First-principles data

crystal; space group; system; functional; ¹¹B quadrupolar coupling constant CQ [MHz]; EFG asymmetry parameter η; spin-up minus spin-down electron count in the atom's Voronoi cell [electrons]; Ns↑ − Ns↓ in the atom's PAW sphere [electrons]; l = 1 component of the spin population in the atom's PAW sphere [electrons]
BN; F-43m; vacancy of B next to interstitial H, charge 0, spin 1, about C3v symmetry, nucleus: B with 4 N at 1.51 to 1.58 Å, 1.51 Å from the atom with the most spin, mean of 3 alike; HSE06 hybrid DFT; -0.39; 0.56; -0.008; -0.004; -0.012